Simulation summary

Crystal, Symmetry, Case, Method, Remark, Result
"SiH2CH3 on the PF3-modified CoSi2(111) slab (silicon termination, initial PF3 surface density 1.8 per nm²)", -, 1.12 nm² cell, RPBE//rev-vdW-DF2, the same calculation in rev-vdW-DF2 missed its lab check on clean surfaces, "formation energy relative to CH4(g), SiH4(g) and H2(g) 0.06 eV; change in E_ads with respect to the pristine surface (positive = less strongly bound) 0.05 eV"
gas-phase reaction SnCl2 + H2O2 → Sn(OOH)Cl + HCl, -, -, collision-limit rate theory on ωB97M-V//ωB97X-D3(BJ), "this method missed its lab check on rates; no saddle was found, and the real rate may be far lower; a second search found a slower path, over a saddle", common logarithm of an upper bound on the high-pressure-limit reaction probability per collision at 100 °C -7.5; common logarithm of an upper bound on the high-pressure-limit reaction probability per collision at 200 °C -6.1; common logarithm of an upper bound on the high-pressure-limit reaction probability per collision at 300 °C -5.2; common logarithm of an upper bound on the high-pressure-limit reaction probability per collision at 400 °C -4.5
Al4Sb3As, P-43m, "interstitial Na, an ordered alloy", r2SCAN+rVV10, -, "net atomic charge of Na from Bader analysis, defect charge state +1 0.79 e"
near-interface oxygen vacancy in a-Y2O3/a-SiO2, -, "3.7 Å into the amorphous Y2O3 from interface 1, at a site bonded to 3 Y", r2SCAN, one site in one model; shallow levels aren't counted; a lower structure may be missing, thermodynamically stable charge state with E_F at the valence band maximum of amorphous Y2O3 2 e; stable charge state at the CBM of amorphous Y2O3 0.00 e
B4 zinc oxide, -, "Cu dopant on a Zn site, charge +1, 2 unpaired electrons, no free-carrier scattering, 1e20 defects/cm³, averaged over directions", PBEsol (partly with r2SCAN force constants) + T-matrix and Boltzmann transport, "the same calculation in r2SCAN missed its lab check on dopants that give free carriers; leaves out scattering by the defect's spin or reorientation; the change in the bonds probably reaches beyond the atoms calculated; from a small supercell, whose images affect the defect strongly; sensitive to a small gap between the defect's levels", LTC at 300 K with the defect modelled solely by its mass difference ΔM 46.4 W/m·K
"Hf-substituted cubic SrTiO3 (Pm-3m) ([Hf] = 1.0×10²¹ cm⁻³, 6.25% of Ti sites)", -, "periodic array of neutral dopants, at the undoped r2SCAN lattice, no spin-orbit coupling", r2SCAN, the same calculation in HSE06 missed its lab check; forms that distort the whole host were lower, calculated doped-minus-undoped band gap difference using the host-like band edges 0.063 eV
zinc-blende indium arsenide, -, "Mn dopant on an In site, charge -1, 5 unpaired electrons", HSE06, -, isotropic on-site force constant of Mn 6.5 eV/Å²
hexagonal palladium silicide, "P-62m, no. 189", "V_Si–Cl complex, the lowest of the inequivalent Si sites", PBEsol on rescaled r2SCAN geometries, not checked against measurements, log10 of the vacancy concentration per host atom required to trap 50% of the Cl at 100 °C -38.3; log10 of the vacancy concentration per host atom required to trap 50% of the Cl at 400 °C -21.5; log10 of the vacancy concentration per host atom required to trap 50% of the Cl at 800 °C -13.7
Dy-doped wurtzite GaN with Dy on 4.17% of cation sites, -, "stress-free, one quasi-random Ga46Dy2N48 cell, lowest unconstrained path found for polarization reversal in 48 formula units", r2SCAN+rVV10, 4f levels left out, cell volume per cation at the saddle point 23.70 Å^3; c/a (TS) 1.653; calculated energy gap (at the transition state) 2.16 eV
InP (F-43m) with Al replacing 3.12% of the In atoms (6.1×10²⁰ cm⁻³), -, "periodic array of neutral dopants, at the undoped r2SCAN+rVV10 lattice, no spin-orbit coupling", LAK on r2SCAN geometries, not checked against measurements, electron–dopant scattering potential (rms matrix element × cell volume) for states 0.93 Å⁻¹ apart and 0.90 eV from the band edge 35 eV Å³
zircon (ZrSiO4), -, Ru dopant on a Zr site, HSE06, -, zero-phonon line for hole capture in charge state -2 4.40 eV; reorganisation energy λ for hole capture by a centre of charge -2 0.77 eV; average phonon energy ⟨ħω⟩ for hole trapping at a defect of charge -2 85 meV; lower limit on the Huang–Rhys factor for hole capture by a center of charge -2 9.0; classical barrier for nonradiative hole capture in charge state -2 4.28 eV; PL peak position for radiative hole capture by the -2 charge state 3.63 eV
amorphous InZnO_x (In/Zn = 5/1), -, "O atom (bonded to 3 In and 1 Zn at 1.95 to 2.23 Å), defect-free, quenched sample 4", r2SCAN with semicore states, such values missed their lab check; a learned potential made the glass, ¹⁷O C_Q 2.69 MHz
a free-standing (001) film of 6 cation layers cut from polar orthorhombic (Pca21) ZrO2, -, "polar axis c, with 2 × (O added as a peroxide) on each face per 27 Å² cell, faces named by its polarization as cut", LDA on r2SCAN+rVV10 geometries, "not checked against measurements; the film left that phase as it relaxed, and what it became depends on the search; rough, as the bare film leaves this phase", "adsorption energy per O atom as peroxide, relative to the bare film and O2 (negative if favorable) -0.136 eV"
reaction WOCl4(g) + 1/2 CH3CH(CH3)OH(g) → W(s) + 3/2 CO(g) + 4 HCl(g), -, -, r2SCAN+rVV10//rev-vdW-DF2, "this method missed its lab check, putting depositions too far uphill", "electronic energy of reaction 4.63 eV; Δ_rG at 200 °C, p_i = 1 bar for every gas 1.48 eV; Δ_rG at 300 °C, p_i = 1 bar for every gas 0.92 eV; Δ_rG at 400 °C, p_i = 1 bar for every gas 0.36 eV"
cubic Y2O3, Ia-3, "Bi on Y's site, in its lowest form at each charge", HSE06, not checked against measurements, "(2+/0) transition level above the valence band 1.82 eV; pressure coefficient of the (+2/0) transition level relative to the valence band maximum 24 meV/GPa; shift per unit pressure of the (+2/0) trap depth measured from the conduction band edge, E_C − E_T 5 meV/GPa"
SiH3CH3* → CH3* + SiH3* on tetragonal WSi2(112) (Si-terminated) with 4.0 N(CH3)2/nm² preadsorbed, -, 1.24 nm² cell, RPBE//rev-vdW-DF2, "the barrier may be too low, as DFT didn't follow the whole path; the reactant is unbound in this method, so this means little", activation barrier relative to the adsorbed reactant 2.16 eV